First-principles data

Within r2SCAN+rVV10, an interstitial In atom located within the sheet of suspended monolayer InSe is found to have a favored charge state with the Fermi energy at the gap centre of 1 e.
the gas-phase dissociative electron attachment e⁻ + InMePh → InPh + CH3⁻ was studied in CCSD(T)//ωB97X-D3(BJ) (remark: not checked against measurements), where its thermochemical threshold Eth(0 K) equals 0.97 eV.
Within rev-vdW-DF2, the band of the N-H stretch of hydrogen-bonded NH bonded to two Si (mixed with the antisymmetric C-H stretch of CH2 bonded to C and Si; the lower in wavenumber of 2 such; 2 modes per cell) at the reacting site after the step N-H* + Si(nPr)Cl3 → N-Si(nPr)Cl2* + HCl on β-Si₃N₄(0001) with NH₂ and NH coverages of 6.0 and 6.0 nm⁻² (cell covering 1.5 square nanometres) (remark: not checked against measurements; the product may have lower forms) is found to have an IIR per cell (E ⊥ surface) of 120 km/mol.
Within HISS, a Si interstitial in 4H-SiC (N↑ − N↓ equivalent to 0 μB at q = +4 and 1 μB at q = +3, higher-lying local minimum at q = +3) (remark: one charge is never the lowest (negative U); an unsure charge correction; this method missed its lab check) is found to have a (+3/+4) CTL above the VBM of 2.24 eV and a (+3/+4) CTL below the CBM of 1.44 eV.
Within r2SCAN+rVV10, HfCl4 adsorbed on a full inhibitor layer of (dimethylamino)dimethyl(octyl)silane (bound by SiMe2(nOct)(NMe2) → SiC12H28N* + ½ H2; 1.3 per nm²), less one molecule per cell, on bare Cu(111) slab (cell footprint 1.48 nm²) is found to have a d(Cl_ads–Cu_surf), shortest of 2.41 Å, a d(Hf_ads–Cu_surf), shortest of 2.69 Å, a height of the precursor's Hf relative to the undisturbed layer's topmost non-H atom of -2.3 Å and a net charge of the adsorbed molecule by Bader charge analysis of -0.33 e.
gaseous Ti(SH)2 (name: bis(sulfanyl)titanium) was studied in ωB97M-V//ωB97X-D3(BJ) (remark: not checked against measurements; a ground state's spin is unsure; not a one-electron transition, so may not be a spectrum's first strong band), where its vertical detachment energy (VDE) of the anion equals 1.44 eV.
A Ga atom (bonded to 5 O; 3.79 Å from the defect) at interstitial H (charge -1; as H on metal; nearest metals Ga at 1.5 Å, Ga at 2.3 Å, Ga at 3.0 Å, Ga at 3.4 Å and Ga at 3.5 Å) in a-Ga₂O₃ was studied in r²SCAN (remark: such values missed their lab check; a learned potential made the glass; usually not the lowest form at this charge; includes a lasting rearrangement of the glass; the sign means little, as η is near 1), where its gallium-71 quadrupolar coupling C_Q equals 15.5 MHz and its electric-field-gradient (EFG) asymmetry η equals 0.96.
An ordered monolayer of the phosphonic acid C12H24F3O3P (R-PO(OH)2 → RPO3H* + H*, R = 12,12,12-trifluorododecyl, H* on a surface anion) on uncoated Cu₂O(111) substrate (3.23 molecules per square nanometre, with 1 in the computational cell) was studied in BEEF-vdW on rev-vdW-DF2 geometries (remark: not checked against measurements; a non-stoichiometric surface may be more stable; includes a rearrangement of the surface), where its average reaction energy per adsorbate (uncoated surface and gas as reference, negative = favourable) equals -2.88 eV.
The Ni-Al pair (Niᵢ–Al_{Si}) in diamond cubic Si (lowest-energy structure taken separately for each charge) was studied in HSE06, where its (-1/0) CTL above the VBM equals 0.71 eV, its pressure dependence of the (0/-1) level above EV, d(ET − EV)/dP equals -15 meV/GPa and its d[EC − ε(0/-1)]/dP equals -2 meV/GPa.
Within LAK ΔSCF on r2SCAN geometries, a Ti atom (bonded to 4 N at 2.02 to 2.20 Å and 2 O at 2.07 to 2.23 Å; 2.2 Å from the defect's centre; in the electrode's outer plane) at an N vacancy (in the electrode's outer plane) in a stack of TiN(001)/a-HfO₂/TiN(001) stack with 5.2 extra O atoms per nm² (remark: atoms' shifts narrowly missed their lab check; one small model of the interface; the stack has a lower, rebuilt form; atoms move off their sites) is found to have a Ti 2p core-level shift relative to the same atom in the defect-free structure of -0.08 eV.
Within r2SCAN+rVV10, hydroxylated α-Al2O3(0001), with 15.3 bridging OH per nm², after replacing 5.1 OH per nm² by Br (1.37 nm² cell) (remark: a rebuilt layer, which a real surface needn't reach) is found to have a broken backbonds per supercell of 6.
Within RPBE, the Σ13 (31-40) twin boundary in WC-type TaN (remark: not checked against measurements; a lower structure may exist) is found to have a W_sep of 3.67 J/m^2.
Within optB88-vdW//r2SCAN+rVV10, the reaction PhSH → SPh* + H* (by S-H scission, with the H going to the surface's N; PhSH = benzenethiol) on clean (100) surface of TiN (cell footprint 1.16 nm²) (remark: not checked against measurements) is found to have an adsorbed-product state energy with respect to the isolated reactants of -1.37 eV.
Within RPBE on r2SCAN+rVV10 geometries, one Sr atom on free-standing graphene with a divacancy whose 4 rim atoms each carry one H (remark: the same calculation in r2SCAN+rVV10 missed its lab check) is found to have a binding energy at the global-minimum site with respect to the free atom, positive if bound of 0.69 eV, an energy of the transition state for crossing the sheet, with the free atom as zero of 2.38 eV, a most favorable site energy, adatom on the perfect sheet as reference of -0.33 eV and a transition-state energy for passing through the sheet, relative to an adatom on the pristine sheet of 2.74 eV.
A Cl atom (in Cl3Hf; bonded to Hf, and to Hf of the surface; Cl-Hf 2.50 Å, Cl-surface Hf 2.69 Å) of the adsorbed product of the step O-H* + HfCl4 → O-HfCl3* + HCl on hydroxylated monoclinic HfO2(-111), with 2.3 terminal OH and 2.3 bridging OH per nm² (coverage 0.76 per nm²) was studied in HSE06 ΔSCF on r2SCAN+rVV10 geometries (remark: not checked against measurements; the product may have lower forms), where its Cl 2p3/2 XPS chemical shift referenced to the Cl atom bonded to Hf in the free HfCl₄ molecule equals -2.19 eV.
perovskite SrHfO₃:Y,Nb (1 Y_Hf + 1 Nb_Hf per 8 f.u.) (lowest-energy configuration in the search, zero-stress geometry, symmetry P1̄) was studied in HSE06 on r2SCAN+rVV10 geometries (remark: not checked against measurements), where its calculated electronic band gap equals 4.46 eV.